DFT results

YbRuB4 (Pbam)
functional: r²SCAN
cell volume per atom: 9.9 Å³ per atom

KLiHg2I6 (R-3)
functional: r²SCAN+rVV10
first-neighbor distance r(Hg–I): 2.73 Å
first-neighbor distance r(Li–I): 2.95 Å
first-neighbor distance r(K–I): 3.40 Å

orthorhombic Li₂NiO₂
functional: r²SCAN+U
elastic tensor component C11: 341 GPa
elastic tensor component C12: 35.0 GPa
elastic tensor component C13: 71.2 GPa
elastic tensor component C22: 153 GPa
elastic tensor component C23: 63.1 GPa
elastic tensor component C33: 197 GPa

FrUCl₆ (R-3m, no. 166)
functional: r²SCAN+U
CBM effective mass: 9.20 m_0

Hf₂NbRh (P4/mmm, no. 123)
functional: r²SCAN
Re εr at 633 nm wavelength: -7.0
imaginary part of the dielectric function at 633 nm: 18

Ba₂Rh₃ (P-3m1, no. 164)
functional: r²SCAN+rVV10
width of the photon-energy range with hyperbolic dispersion: 0.00 eV
average imaginary part of the interband relative permittivity (800–2500 nm): 33

HfHCl3 (Ima2)
functional: r²SCAN+rVV10 shifted to the HSE06 gap
direct optical absorption onset E_onset at 1 μm⁻¹: 5.21 eV
calculated absorption onset relative to the band gap: 0.29 eV
direct optical absorption onset E_onset at 10 μm⁻¹: 5.32 eV
absorption coefficient at 589 nm from direct transitions: 0.00 per μm
ideal solar cell efficiency for a 0.5 μm thick absorber with direct absorption only: 0.0 %

Ga (Cmcm)
functional: r²SCAN
average QTAIM atomic volume of Ga: 18.1 Å3

K₂NaScBr₆ (P2₁/c, no. 14)
functional: r²SCAN+rVV10 shifted to the HSE06 gap
direct optical absorption onset E_onset at 1 μm⁻¹: 4.81 eV
calculated absorption onset relative to the band gap: 0.03 eV
direct optical absorption onset E_onset at 10 μm⁻¹: 4.88 eV
absorption coefficient at 589 nm from direct transitions: 0.00 per μm
ideal solar cell efficiency for a 0.5 μm thick absorber with direct absorption only: 0.0 %

Ac₄O₄Se₃ (Amm2, no. 38)
functional: r²SCAN+SOC
SOC-induced valence-band spin splitting: 22 meV
conduction-band spin splitting: 2 meV
CB spin-splitting coefficient α: 0.17 eV Å

YAuO3 (P21/m)
functional: r²SCAN+SOC
r2SCAN gap with SOC: 1.55 eV

Ta₆MoOs (I4/mmm, no. 139)
functional: r²SCAN
absorption cross section per unit volume of a small sphere in water from 400 to 700 nm: 12 μm²/μm³
absorption cross section per unit volume of a small sphere in water from 700 to 1350 nm: 4.9 μm²/μm³